Simulation summary

clean Ge(100)-p(2×2) buckled-dimer surface after addition of 1.6 HBr per nm², recoil ejection of Br from the surface, bromine at the very top of the slab, attached through 1 Br–Ge bond, recoiling perpendicularly outward, 0 K, 1.28 nm² cell | DFT (r2SCAN) (remark: Bader's method divides the host's own bonds unreliably) | average QTAIM charge of the Ge atoms directly bonded to it before the impulse 0.35 e